Relaxed structures from a DFT study of interstitial O near the interface of HfO2 on Si(001)

They can include metastable forms and reference structures, such as a clean host or a free molecule. Learned potentials proposed many of the starting structures, and made any amorphous part.

A periodic cell (H8Hf78O181Si208, charge -1, net moment 1 μB), relaxed in HSE06:
475
Lattice="10.8885 10.8885 0 -10.8885 10.8885 0 -0.3885 -0.5417 31.6355" pbc="T T T"
O 6.546 9.611 0.039
O -4.264 9.676 0.027
O 1.384 9.387 0.173
O 1.378 20.254 0.16
O 1.207 4.15 0.332
O 1.209 15.044 0.294
Si -3.189 8.432 0.401
Si 7.67 8.404 0.432
Si 0.18 10.477 0.391
Si 0.195 21.366 0.395
Si -5.387 10.813 0.472
Si 5.465 10.779 0.531
Si 2.408 13.955 0.548
Si 2.418 3.073 0.578
Si -0.006 16.089 0.633
Si -0.008 5.193 0.667
Si 2.436 8.253 0.704
Si 5.866 15.855 0.731
Si 2.45 19.138 0.692
Si -3.402 14.088 0.792
Si 7.485 14.076 0.794
Si -5.03 15.857 0.761
Si 1.247 1.314 1.691
Si -1.51 9.487 1.73
Si 9.373 9.487 1.719
Si 1.235 12.209 1.68
Si -6.895 9.556 1.846
Si -4.168 6.818 1.875
Si 6.712 6.807 1.919
Si 3.968 9.537 1.895
Si -4.282 12.27 1.944
Si 3.999 14.983 1.919
Si 1.172 17.654 1.943
Si -1.558 4.048 1.967
Si 3.999 4.099 1.953
Si 1.167 6.768 1.963
Si 6.608 12.255 1.954
Si -1.552 14.951 1.95
Si -0.138 2.609 3.168
Si -5.582 8.148 3.212
Si 5.3 8.141 3.249
Si -0.223 8.159 3.226
Si -8.303 10.912 3.174
Si -2.819 10.879 3.159
Si 2.562 10.92 3.184
Si 8.074 10.871 3.167
Si -0.143 13.507 3.157
Si -0.221 19.043 3.212
Si -2.831 5.499 3.305
Si 2.606 5.454 3.277
Si -5.646 13.571 3.334
Si 5.234 13.571 3.321
Si 2.608 16.336 3.254
Si -2.819 16.38 3.318
Si 1.213 4.027 4.538
Si -4.201 9.522 4.532
Si 1.181 9.538 4.535
Si 6.689 9.522 4.546
Si 1.213 14.919 4.524
Si 1.19 20.42 4.52
Si -6.959 6.822 4.603
Si 3.927 6.818 4.635
Si -7.001 12.214 4.644
Si -1.498 12.21 4.571
Si 3.879 12.22 4.642
Si 9.395 12.203 4.579
Si -4.238 14.977 4.603
Si 6.641 14.981 4.591
Si -1.493 6.819 4.667
Si -1.483 17.709 4.668
Si -2.874 2.701 5.914
Si -0.121 5.403 5.933
Si 2.532 8.178 5.933
Si -5.583 10.848 5.924
Si -0.165 10.863 5.944
Si 5.3 10.854 5.924
Si 10.734 10.852 5.941
Si -2.869 13.587 5.923
Si -0.115 16.291 5.931
Si 2.537 19.059 5.919
Si 2.537 2.705 5.967
Si -5.615 5.44 5.956
Si 5.282 5.433 5.971
Si -2.892 8.181 5.957
Si 8.003 8.175 5.963
Si 2.527 13.602 5.96
Si 1.179 1.338 7.301
Si -1.514 4.059 7.271
Si 3.911 4.065 7.32
Si -4.253 6.811 7.293
Si 1.208 6.782 7.306
Si 6.644 6.806 7.304
Si -6.967 9.503 7.273
Si -1.532 9.521 7.319
Si 3.921 9.51 7.28
Si 9.366 9.512 7.321
Si -4.241 12.226 7.291
Si 1.172 12.238 7.3
Si 6.644 12.23 7.286
Si -1.508 14.949 7.275
Si 3.9 14.963 7.308
Si 1.214 17.668 7.303
Si -0.177 2.702 8.649
Si -2.879 5.434 8.607
Si -8.329 10.863 8.623
Si 2.555 10.879 8.618
Si 5.266 13.584 8.643
Si -2.869 16.318 8.622
Si 2.557 5.426 8.687
Si -5.632 8.143 8.652
Si -0.18 8.138 8.657
Si 5.258 8.143 8.652
Si -2.899 10.872 8.683
Si 7.991 10.868 8.672
Si -5.609 13.577 8.661
Si -0.179 13.595 8.661
Si 2.555 16.316 8.693
Si -0.173 19.015 8.662
Si -1.533 1.355 10.008
Si 1.175 4.049 10.025
Si -4.25 4.091 9.953
Si -6.959 6.785 10.04
Si -1.546 6.768 10.007
Si 3.928 6.785 10.037
Si -9.678 9.501 9.982
Si -4.293 9.503 10.023
Si 1.202 9.52 9.972
Si 6.602 9.499 10.019
Si -7.002 12.212 10.004
Si 3.887 12.221 10.001
Si -1.538 12.251 10.025
Si 1.174 14.94 10.04
Si -4.233 14.974 9.977
Si -1.533 17.647 10.024
Si -0.142 -0.014 11.327
Si -2.906 2.751 11.313
Si 2.544 8.17 11.343
Si -0.147 10.882 11.337
Si 2.533 2.673 11.382
Si -5.593 5.398 11.373
Si -0.187 5.415 11.378
Si 5.294 5.395 11.374
Si -2.955 8.094 11.354
Si 7.939 8.088 11.355
Si -8.334 8.154 11.368
Si -5.67 10.86 11.386
Si 5.22 10.86 11.372
Si -2.89 13.641 11.362
Si 2.536 13.564 11.39
Si -0.18 16.297 11.415
Si -1.558 9.5 12.585
Si 9.346 9.488 12.579
Si -4.338 12.328 12.644
Si 6.576 12.312 12.618
Si 3.918 4.029 12.707
Si -1.573 4.067 12.736
Si 1.214 6.785 12.679
Si 3.934 14.913 12.714
Si 1.24 17.651 12.721
Si 1.176 1.322 12.773
Si -4.28 6.736 12.797
Si 6.613 6.728 12.796
Si -7.022 9.496 12.787
Si 3.868 9.492 12.767
Si 1.182 12.212 12.783
Si -1.548 14.954 12.807
Si -2.933 10.933 13.815
Si 7.973 10.92 13.804
Si -0.227 8.138 13.937
Si -0.207 19.025 13.943
Si 2.594 5.414 14.033
Si -0.2 2.723 14.088
Si -5.689 8.086 14.136
Si 5.192 8.081 14.115
Si 5.262 13.574 14.124
Si 2.643 16.286 14.09
Si -2.911 5.368 14.185
Si -8.364 10.867 14.191
Si 2.527 10.852 14.179
Si -5.654 13.599 14.151
Si -0.142 13.607 14.162
Si -2.931 16.257 14.224
Si 6.661 9.572 15.135
Si -4.25 9.599 15.163
Si -1.657 1.319 15.279
Si -1.679 12.223 15.294
Si 1.167 4.133 15.359
Si -1.455 6.767 15.396
Si -9.779 9.411 15.401
Si 1.095 9.407 15.396
Si -1.428 17.649 15.395
Si 3.958 12.175 15.544
Si 1.307 14.962 15.505
Si -4.302 4.018 15.589
Si -6.973 6.71 15.629
Si 3.867 6.711 15.564
Si -6.968 12.21 15.566
Si -4.361 14.935 15.636
Si -2.822 8.338 16.426
Si 8.117 8.348 16.419
Si -0.587 10.591 16.517
Si 10.342 10.616 16.538
Si 1.952 7.598 16.614
Si 1.968 18.496 16.63
Si 0.301 5.847 16.686
Si 5.546 10.852 16.738
Si 0.327 16.734 16.696
Si -5.362 10.899 16.764
Si -3.235 13.208 16.78
Si 7.671 13.166 16.759
Si 2.916 13.83 16.881
Si 4.986 5.21 17.095
Si 5.141 16.08 17.106
O -1.73 9.473 17.174
O 9.174 9.506 17.157
O 7.014 7.654 17.338
O -4.26 12.01 17.296
O 6.624 11.985 17.294
Si -7.922 13.564 17.256
O 1.355 2.572 17.43
O -3.935 7.686 17.372
O 3.795 4.096 17.453
O 4.034 14.888 17.554
O -0.268 0.384 18.015
H -2.526 2.818 17.953
H 2.19 8.017 18.014
O 5.001 9.878 17.96
O -5.882 9.981 18.044
O -0.278 11.263 17.989
H -2.501 13.724 17.959
H 2.16 18.932 18.03
O -0.064 5.406 18.196
O -0.014 16.256 18.199
O 2.374 13.158 18.268
O -5.155 5.738 18.543
O 5.554 5.859 18.482
O -7.618 12.808 18.703
Hf 5.98 7.96 19.032
Hf -4.922 7.919 19.111
Hf 1.17 1.487 19.268
Hf -1.602 10.144 19.27
Hf 9.273 10.225 19.265
O 7.74 8.967 19.417
Hf 1.01 12.222 19.437
O -3.158 8.94 19.467
O 1.696 10.238 19.524
O -9.143 10.346 19.466
O -7.023 7.838 19.57
O 3.906 7.862 19.619
Hf 3.698 9.948 19.708
Hf -7.204 10.005 19.738
O -4.89 14.174 19.706
O -2.335 6.099 19.85
O -0.317 13.654 19.775
O -2.291 16.999 19.816
O -0.177 2.832 19.878
Hf -0.75 4.801 19.943
O -2.759 11.667 19.915
O 8.125 11.759 19.871
Hf -0.786 15.684 19.936
O 4.373 11.894 19.97
O 6.001 13.848 20.036
O -0.72 8.649 20.245
Hf 3.975 13.98 20.21
O -0.734 19.605 20.211
Hf -6.725 13.925 20.342
O 2.481 15.371 20.431
O 2.636 4.405 20.529
Hf -4.047 4.863 20.466
O -6.323 11.764 20.543
Hf -4.033 15.829 20.498
O -2.344 3.705 20.61
O 5.494 9.669 20.64
O -0.339 0.351 20.722
O 6.548 7.092 20.739
O -5.428 9.424 20.66
O -0.368 11.186 20.745
O -2.367 14.616 20.697
Hf 6.309 11.686 20.796
O -4.351 7.103 20.885
Hf -4.422 11.242 21.013
O 2.094 12.795 21.046
O 4.811 15.873 21.024
Hf 3.193 17.353 21.026
O -8.696 12.791 21.088
Hf -2.456 18.732 21.128
O 4.898 5.025 21.237
Hf 3.41 6.533 21.18
Hf -2.397 7.733 21.165
Hf -1.606 1.944 21.368
Hf -10.057 9.563 21.433
Hf -1.672 12.839 21.358
O 0.425 5.216 21.486
Hf 0.891 9.499 21.457
O 0.351 16.086 21.501
O 1.467 18.469 21.508
O 1.558 7.573 21.605
O -7.99 9.989 21.645
O 2.943 10.036 21.633
O -3.271 9.748 21.927
O 7.597 9.926 21.895
Hf 1.672 3.687 22.225
O -3.599 12.679 22.204
O 7.361 12.769 22.177
O 4.031 13.714 22.237
O -6.62 7.399 22.346
Hf 1.639 14.598 22.26
O -1.708 6.213 22.406
O 4.419 7.644 22.362
O -6.492 13.577 22.408
O -1.77 17.172 22.364
O -3.979 4.867 22.484
O -0.185 2.762 22.588
O -0.237 13.628 22.559
O -3.929 15.695 22.579
Hf -5.208 8.643 22.668
O 5.26 11.325 22.662
Hf -7.472 11.672 22.681
Hf 3.219 11.703 22.74
O -0.806 19.53 22.7
O -0.732 8.614 22.766
Hf 5.71 9.077 22.779
O -5.451 10.886 22.896
O 2.972 16.192 22.876
Hf 0.133 17.592 22.949
O 3.086 5.308 22.969
Hf 0.205 6.654 22.996
O 7.431 7.957 23.22
Hf 5.003 15.378 23.201
O -3.377 7.868 23.321
O -9.968 10.415 23.334
O 1.043 10.506 23.285
O -1.612 11.499 23.289
Hf -5.802 15.323 23.338
O 9.273 11.62 23.386
O 2.124 2.092 23.6
Hf -2.198 9.638 23.715
Hf 8.639 9.736 23.695
O 2.011 13.049 23.655
O 0.887 4.952 24.044
Hf -3.026 5.891 24.035
O 0.825 15.862 24.018
Hf -3.047 16.911 23.989
Hf 0.294 1.376 24.073
Hf 0.184 12.276 24.087
Hf 6.788 12.346 24.08
Hf -4.105 12.353 24.158
O 1.614 18.521 24.284
O 1.635 7.625 24.358
O 6.685 10.32 24.439
O -7.627 10.452 24.399
O 5.994 14.1 24.351
O -5.14 5.965 24.473
O 5.734 5.984 24.515
O 3.307 10.566 24.48
O -5.748 8.561 24.671
O -4.638 14.158 24.718
O -0.951 6.544 24.821
O 4.996 8.546 24.786
O -0.953 17.547 24.8
Hf 2.594 16.8 24.882
Hf 2.64 5.878 24.955
O -4.001 10.52 25.05
O 3.734 4.143 25.129
O 3.677 15.074 25.057
O -2.322 4.313 25.201
Hf -9.255 9.488 25.193
Hf 1.653 9.502 25.237
O -2.3 15.362 25.157
O -5.984 12.224 25.293
O 0.307 2.771 25.529
O 0.255 13.687 25.517
O -1.822 9.476 25.634
O 5.112 12.203 25.592
O -2.625 12.526 25.597
O 8.892 9.573 25.68
Hf -6.085 10.259 25.74
Hf -0.377 15.629 25.734
Hf -0.351 4.687 25.752
O -10.088 11.23 25.808
O 0.73 11.215 25.784
O 7.978 12.345 25.763
O -3.228 6.919 25.879
Hf 4.807 10.24 25.892
O -3.246 17.898 25.858
Hf -5.201 7.195 26.124
Hf 5.672 7.203 26.142
O -7.232 6.753 26.421
Hf 4.353 13.841 26.423
O 1.42 5.531 26.533
O 3.637 6.77 26.5
Hf -6.45 13.789 26.471
O 1.402 16.472 26.481
Hf -1.471 18.615 26.549
Hf -1.441 7.64 26.571
O -7.772 9.359 26.683
Hf -3.181 14.233 26.661
O 0.37 19.521 26.726
O 0.381 8.59 26.754
O 3.062 9.424 26.756
Hf -3.091 3.231 26.863
O 5.934 15.03 26.882
O -5.04 15.19 26.941
O -4.709 9.087 27.03
Hf -2.961 10.733 26.978
O 6.226 9.169 27.068
O -1.099 3.293 27.343
Hf 8.037 10.716 27.304
Hf 0.391 12.659 27.329
O 2.479 13.535 27.334
O -1.18 14.237 27.29
Hf 0.528 1.76 27.355
O 2.534 2.666 27.369
O -0.964 5.876 27.495
O -4.092 12.562 27.538
O -0.993 16.831 27.481
O -6.45 11.245 27.805
O -1.146 11.309 27.761
O -1.026 0.43 27.854
O 4.47 11.169 27.947
O 7.132 12.549 28.026
Hf 2.272 17.445 28.046
Hf 2.26 6.596 28.099
O -4.814 6.708 28.155
O 6.079 6.755 28.181
O -2.05 8.784 28.155
O 8.934 8.864 28.198
O -9.419 11.033 28.534
O 1.356 11.057 28.522
Hf -0.171 9.691 28.647
Hf -7.745 9.831 28.614
O -3.071 4.283 28.726
Hf 3.04 9.875 28.713
O 4.725 13.796 28.743
O -3.097 15.145 28.694
O 3.639 16.115 28.655
Hf -0.05 20.553 28.682
O 3.635 5.297 28.756
O -6.152 13.839 28.796
Hf -5.055 4.843 28.874
O -9.18 8.367 28.936
Hf -5.05 15.773 28.911
Hf -0.801 4.529 29.027
O 1.622 8.401 28.977
O -3.868 10.527 28.979
Hf -0.887 15.441 28.974
O 0.539 2.907 29.096
Hf -4.379 8.521 29.109
Hf -5.25 12.014 29.146
O 0.46 13.803 29.052
Hf 2.443 14.448 29.138
O 1.159 16.174 29.127
Hf 2.507 3.591 29.181
O 1.163 5.303 29.186
Hf 6.357 8.496 29.227
O 6.973 10.428 29.174
Hf 5.632 12.01 29.268
O 4.401 8.589 29.379
O -6.332 8.666 29.351
O -3.333 7.427 30.512
O 7.492 7.385 30.54
O -0.693 10.177 30.507
O 10.242 10.202 30.51
O -6.189 11.076 30.739
O 2.728 13.285 30.731
O -5.495 4.808 30.797
O 4.627 11.036 30.807
O -8.124 13.319 30.777
O -5.506 15.728 30.841
O -1.112 5.052 30.918
O -1.115 15.953 30.887
H -3.575 13.184 30.96
H 7.319 13.164 30.966
H 2.694 7.025 31.19
H 2.701 17.906 31.175

A periodic cell (H8Hf78O181Si208, charge -2), relaxed in HSE06:
475
Lattice="10.8885 10.8885 0 -10.8885 10.8885 0 -0.3885 -0.5417 31.6355" pbc="T T T"
O -4.304 9.647 0.069
O 6.583 9.643 0.063
O 1.413 9.4 0.172
O 1.415 20.289 0.167
O 1.233 4.172 0.318
O 1.238 15.068 0.313
Si -3.197 8.426 0.418
Si 7.692 8.424 0.419
Si 0.209 10.49 0.404
Si 0.21 21.378 0.4
Si 2.429 3.078 0.57
Si -5.377 10.816 0.555
Si 5.506 10.809 0.55
Si 2.427 13.967 0.576
Si 0.015 5.211 0.662
Si 2.47 8.271 0.708
Si -4.999 15.859 0.747
Si 5.887 15.862 0.742
Si 0.017 16.105 0.659
Si 2.473 19.162 0.706
Si -3.369 14.092 0.806
Si 7.515 14.091 0.803
Si 1.263 1.329 1.698
Si -1.491 9.491 1.726
Si 9.398 9.492 1.724
Si 1.261 12.218 1.701
Si 4.027 4.102 1.938
Si -4.149 6.817 1.901
Si 6.74 6.817 1.903
Si -6.886 9.561 1.897
Si 4.002 9.557 1.898
Si 4.027 14.993 1.938
Si -1.528 4.065 1.971
Si 1.199 6.781 1.961
Si -4.236 12.279 1.984
Si 6.647 12.275 1.977
Si -1.524 14.959 1.971
Si 1.2 17.673 1.959
Si -0.111 2.628 3.177
Si -5.555 8.154 3.241
Si -0.193 8.171 3.227
Si 5.335 8.153 3.244
Si -8.291 10.933 3.197
Si -2.774 10.884 3.182
Si 2.599 10.933 3.196
Si 8.112 10.883 3.177
Si -0.11 13.521 3.177
Si -0.193 19.06 3.225
Si -2.797 5.507 3.319
Si 2.641 5.463 3.271
Si -5.619 13.589 3.343
Si 5.27 13.587 3.34
Si -2.795 16.398 3.321
Si 2.641 16.354 3.269
Si 1.248 4.043 4.541
Si -9.677 9.549 4.54
Si -4.166 9.532 4.549
Si 6.724 9.533 4.549
Si 1.215 9.551 4.54
Si 1.249 14.934 4.541
Si -1.459 1.328 4.59
Si -4.211 4.105 4.608
Si -6.927 6.831 4.628
Si 3.963 6.83 4.63
Si -1.456 12.222 4.591
Si -4.21 14.997 4.61
Si -1.457 6.832 4.673
Si -6.974 12.232 4.655
Si 3.917 12.231 4.654
Si -1.456 17.723 4.675
Si -2.837 2.713 5.928
Si -0.083 5.419 5.939
Si -8.321 8.19 5.933
Si 2.571 8.191 5.934
Si -5.55 10.865 5.932
Si 5.341 10.866 5.933
Si -2.835 13.605 5.929
Si -0.082 16.31 5.94
Si -0.124 -0.017 5.96
Si 2.569 2.725 5.977
Si -5.575 5.451 5.973
Si 5.317 5.454 5.978
Si -2.853 8.191 5.969
Si 8.037 8.193 5.972
Si -0.116 10.88 5.958
Si 2.57 13.614 5.973
Si 1.215 1.357 7.315
Si -1.473 4.073 7.28
Si 3.948 4.085 7.324
Si -4.213 6.821 7.309
Si 1.249 6.797 7.31
Si 6.681 6.825 7.314
Si -6.933 9.522 7.284
Si -1.487 9.536 7.319
Si 3.961 9.522 7.287
Si 9.399 9.53 7.335
Si -4.206 12.244 7.294
Si 6.685 12.241 7.299
Si 1.223 12.251 7.321
Si -1.472 14.967 7.283
Si 3.945 14.971 7.322
Si 1.247 17.687 7.314
Si -2.835 5.446 8.623
Si -8.291 10.884 8.635
Si 2.61 10.889 8.64
Si -2.829 16.34 8.63
Si -0.138 2.723 8.664
Si 2.598 5.445 8.694
Si -5.597 8.156 8.658
Si -0.134 8.16 8.656
Si 5.3 8.162 8.665
Si -2.855 10.887 8.674
Si 8.032 10.888 8.69
Si -5.571 13.598 8.664
Si -0.134 13.619 8.667
Si 5.315 13.598 8.662
Si 2.597 16.33 8.693
Si -0.134 19.039 8.675
Si -1.488 1.373 10.027
Si -4.197 4.098 9.977
Si 1.22 4.07 10.036
Si -6.924 6.797 10.045
Si -1.497 6.794 10.005
Si 3.972 6.799 10.045
Si -9.641 9.526 9.998
Si -4.246 9.518 10.012
Si 1.252 9.525 9.986
Si 6.645 9.518 10.035
Si -6.961 12.237 10.01
Si 3.944 12.235 10.025
Si -1.492 12.262 10.014
Si -4.193 14.992 9.978
Si 1.219 14.968 10.047
Si -1.492 17.672 10.035
Si -2.913 8.11 11.349
Si -0.1 10.899 11.332
Si -2.841 13.652 11.343
Si -0.095 0.016 11.353
Si 2.576 2.696 11.397
Si -2.845 2.767 11.35
Si -5.554 5.412 11.377
Si 5.338 5.412 11.381
Si -0.132 5.458 11.377
Si 7.987 8.116 11.372
Si -8.302 8.164 11.372
Si 2.595 8.177 11.365
Si -5.618 10.873 11.367
Si 5.286 10.883 11.404
Si 2.578 13.585 11.393
Si -0.126 16.333 11.423
Si -1.509 9.513 12.572
Si 9.393 9.517 12.604
Si -4.285 12.338 12.62
Si 3.969 4.047 12.723
Si -1.5 4.118 12.74
Si 1.277 6.788 12.714
Si 6.656 12.319 12.672
Si 3.967 14.935 12.721
Si 1.228 1.352 12.801
Si 6.659 6.747 12.797
Si -4.237 6.751 12.793
Si -6.967 9.506 12.756
Si 3.918 9.511 12.777
Si 1.223 12.231 12.783
Si -1.492 14.961 12.775
Si 1.257 17.705 12.762
Si -2.886 10.942 13.793
Si -0.177 8.164 13.933
Si 8.065 10.938 13.882
Si -0.187 19.087 14.012
Si -0.114 2.82 14.108
Si 2.67 5.429 14.088
Si -5.654 8.097 14.122
Si 5.254 8.115 14.12
Si -5.598 13.587 14.134
Si 5.297 13.594 14.127
Si 2.665 16.31 14.089
Si -2.87 5.39 14.184
Si -8.29 10.852 14.168
Si 2.568 10.877 14.178
Si -0.104 13.627 14.156
Si -2.857 16.263 14.18
Si -4.2 9.604 15.136
Si 6.719 9.578 15.171
Si -1.553 1.405 15.298
Si -1.632 12.221 15.278
Si -1.401 6.787 15.383
Si 1.136 9.436 15.399
Si -9.749 9.495 15.449
Si -1.437 17.67 15.402
Si 1.342 4.1 15.496
Si 1.32 14.997 15.508
Si -4.271 4.038 15.582
Si -6.958 6.739 15.619
Si 3.96 6.748 15.591
Si -6.918 12.203 15.552
Si 3.986 12.201 15.551
Si -4.268 14.932 15.565
Si -2.772 8.351 16.409
Si 8.087 8.303 16.511
Si -0.556 10.604 16.53
Si 0.111 0.416 16.573
Si 2.013 7.632 16.604
Si 1.985 18.533 16.627
Si 0.363 5.88 16.669
Si -5.335 10.885 16.729
Si 5.572 10.87 16.735
Si -3.203 13.191 16.747
Si 0.326 16.774 16.691
Si 7.713 13.195 16.756
Si 2.767 2.812 16.933
Si 2.92 13.856 16.873
O 1.311 1.472 17.016
Si 5.105 5.164 17.034
Si 5.152 16.098 17.076
O -1.706 9.495 17.175
O 3.989 4.004 17.297
O 6.867 7.565 17.279
O -3.894 7.673 17.325
O 9.068 9.292 17.327
O -4.235 12 17.286
O 6.655 12.013 17.262
O 4.039 14.914 17.538
H -2.502 13.72 17.943
H -2.53 2.865 17.967
H 2.2 8.078 18.002
O -5.881 9.918 17.96
O 4.994 9.92 17.965
O -0.293 11.309 17.996
H 2.198 18.907 18.04
O -0.485 0.405 18.101
O -0.017 5.451 18.18
O -0.038 16.306 18.196
O 2.364 13.211 18.272
O 5.654 5.668 18.509
O -5.145 5.757 18.502
O 2.635 2.548 18.583
Hf 5.913 7.89 18.994
Hf -4.922 8.002 19.025
Hf 1.024 1.402 19.249
Hf 9.157 10.099 19.186
Hf -1.663 10.226 19.276
O -3.176 8.983 19.412
O -9.214 10.308 19.444
Hf 0.992 12.276 19.436
O 7.587 8.895 19.463
O 1.662 10.289 19.531
O -6.994 7.866 19.557
O 3.857 7.866 19.568
O -0.282 2.835 19.727
Hf -7.24 9.976 19.693
Hf 3.67 9.982 19.694
O 8.045 11.699 19.835
O -0.326 13.709 19.766
O -2.358 16.99 19.837
Hf -0.772 4.841 19.902
O -2.3 6.151 19.852
O -2.813 11.757 19.885
Hf -0.806 15.724 19.927
O -6.58 11.889 20.049
O 4.315 11.935 19.963
O -4.955 13.848 20.037
O 5.95 13.899 20.018
Hf -6.996 14.027 20.213
Hf 3.936 14.047 20.188
O -0.787 8.741 20.276
O -0.851 19.575 20.306
Hf -4.072 4.942 20.411
Hf -4.11 15.777 20.436
O -2.393 3.747 20.531
O 2.455 4.582 20.53
O 2.463 15.439 20.471
O -5.422 9.673 20.615
O -2.405 14.629 20.636
O -0.388 0.357 20.726
O 6.448 7.023 20.715
O -4.374 7.113 20.72
O 5.416 9.702 20.668
O -0.407 11.255 20.757
Hf -4.656 11.726 20.795
Hf 6.252 11.721 20.768
O 2.047 1.963 21.049
O 2.068 12.855 21.049
O 4.795 15.94 21.028
O 4.783 5.017 21.075
Hf 3.302 6.577 21.131
Hf -2.509 7.829 21.148
Hf 3.291 17.49 21.11
Hf -2.592 18.681 21.137
Hf -1.666 1.969 21.237
Hf -10.11 9.596 21.412
Hf -1.702 12.876 21.363
O 0.283 5.245 21.528
Hf 0.832 9.56 21.457
O 0.303 16.142 21.513
O 1.47 18.518 21.545
O 1.48 7.622 21.571
O -8.02 10.044 21.594
O 2.905 10.077 21.631
O -3.33 9.913 21.903
O 7.521 9.907 21.925
O 7.344 12.798 22.119
O -3.598 12.799 22.192
O 4.014 13.772 22.222
Hf 1.599 3.76 22.251
O -6.506 7.642 22.303
O 4.376 7.645 22.326
O -6.878 13.736 22.278
Hf 1.631 14.682 22.252
O -1.787 6.341 22.42
O -1.798 17.216 22.415
O -0.286 2.775 22.524
O -4 4.946 22.454
O -0.244 13.685 22.542
O -4.026 15.781 22.5
Hf -5.227 9.076 22.736
O -5.677 11.321 22.653
O 5.238 11.386 22.659
Hf -7.738 11.755 22.667
Hf 3.2 11.77 22.704
O -0.765 8.711 22.809
Hf 5.63 9.099 22.76
O -0.749 19.609 22.846
O 3.001 5.416 22.941
O 3.01 16.298 22.913
Hf 0.12 6.737 22.98
Hf 0.116 17.645 22.962
O 7.347 7.934 23.221
O -3.503 7.955 23.234
O -9.878 10.595 23.25
Hf -5.92 15.387 23.221
Hf 5.012 15.399 23.188
O 1.023 10.579 23.283
O -1.667 11.625 23.38
O 9.156 11.608 23.436
O 1.98 2.212 23.656
Hf -2.307 9.742 23.696
Hf 8.568 9.71 23.697
O 2.011 13.12 23.651
O 0.817 5.021 24.046
Hf -3.09 5.997 24.002
Hf 6.804 12.364 24.029
O 0.825 15.912 24.03
Hf -3.109 16.875 24.001
Hf 0.148 1.445 24.054
Hf 0.19 12.342 24.066
Hf -4.179 12.363 24.081
O 1.592 7.701 24.336
O 6.039 14.122 24.308
O 1.6 18.572 24.325
O -7.623 10.592 24.441
O -4.934 14.126 24.44
O -5.186 5.969 24.496
O 5.677 5.974 24.513
O -4.263 10.34 24.459
O 6.602 10.352 24.471
O 3.291 10.632 24.46
O -5.946 8.54 24.735
O -0.995 6.634 24.83
O 4.921 8.562 24.758
O -1 17.519 24.824
Hf 2.573 5.96 24.927
Hf 2.581 16.832 24.91
O 3.616 4.212 25.09
O 3.657 15.09 25.075
O -2.381 4.408 25.202
Hf -9.28 9.564 25.172
Hf 1.631 9.571 25.201
O -2.385 15.289 25.195
O 0.186 2.825 25.515
O 0.203 13.721 25.523
O -5.824 12.204 25.576
O 5.098 12.264 25.588
Hf -0.423 4.771 25.747
O -2.066 9.587 25.687
O 8.801 9.58 25.693
O -2.944 12.385 25.74
Hf -0.424 15.665 25.736
Hf -6.121 10.243 25.829
Hf 4.804 10.29 25.841
O -10.186 11.27 25.77
O 0.721 11.281 25.786
O 7.956 12.386 25.765
O -3.29 17.899 25.846
O -3.28 7.012 25.852
Hf -5.256 7.219 26.098
Hf 5.623 7.236 26.102
Hf -6.55 13.862 26.401
Hf 4.31 13.859 26.441
O 1.363 5.599 26.523
O -7.276 6.77 26.48
O 3.605 6.784 26.496
Hf -1.506 7.749 26.546
O 1.369 16.474 26.507
Hf -1.517 18.636 26.543
O 0.31 8.708 26.698
O -7.857 9.419 26.701
O 3.054 9.444 26.713
O 0.298 19.588 26.69
Hf -3.143 3.274 26.827
Hf -3.146 14.167 26.821
O -5.003 15.069 26.903
O 5.884 15.056 26.886
O -4.718 9.159 27.037
O 6.181 9.178 27.046
Hf 0.442 1.801 27.328
O 2.46 2.667 27.337
O -1.158 3.361 27.341
Hf -2.912 10.751 27.271
Hf 7.981 10.759 27.278
Hf 0.432 12.695 27.341
O -1.164 14.246 27.335
O 2.442 13.562 27.361
O -1.018 5.971 27.504
O -1.019 16.853 27.492
O -1.098 11.35 27.849
O -1.09 0.458 27.851
O -6.443 11.184 27.925
O 4.456 11.206 27.929
O -3.803 12.59 28
O 7.101 12.597 28.026
Hf 2.242 6.581 28.087
O -4.871 6.732 28.146
O 6.022 6.739 28.149
Hf 2.238 17.463 28.069
O -2.015 8.872 28.198
O 8.871 8.866 28.203
O -9.487 11.061 28.521
O 1.399 11.07 28.53
Hf -7.836 9.858 28.642
O -3.107 4.332 28.719
O 3.614 5.258 28.716
Hf -0.115 9.692 28.67
Hf 3.064 9.874 28.653
O -3.103 15.22 28.719
O 3.605 16.141 28.706
Hf -0.119 20.574 28.666
O -6.203 13.819 28.751
O 4.687 13.824 28.759
Hf -5.091 4.863 28.877
O 1.621 8.395 28.93
Hf -5.093 15.76 28.881
O 1.614 19.27 28.923
Hf -0.861 4.588 29.011
Hf -0.877 15.478 29.008
O 0.477 2.929 29.078
O -3.952 10.442 29.128
O 6.941 10.448 29.143
O 0.459 13.821 29.093
Hf 2.45 3.571 29.162
O 1.142 5.304 29.178
Hf -4.523 8.492 29.173
Hf 6.374 8.498 29.18
Hf 2.43 14.469 29.182
O 1.133 16.196 29.169
Hf -5.286 12.029 29.251
Hf 5.615 12.037 29.266
O -6.468 8.625 29.395
O 4.425 8.629 29.391
O -3.398 7.414 30.52
O 7.495 7.41 30.522
O -0.656 10.203 30.523
O 10.233 10.201 30.52
O -5.489 4.823 30.812
O -6.196 11.102 30.849
O 4.679 11.092 30.844
O -8.144 13.298 30.753
O 2.743 13.295 30.758
O -5.485 15.707 30.816
O -1.109 5.078 30.924
O -1.108 15.972 30.922
H -3.536 13.176 30.982
H 7.348 13.176 30.977
H 2.724 7.048 31.187
H 2.728 17.936 31.188
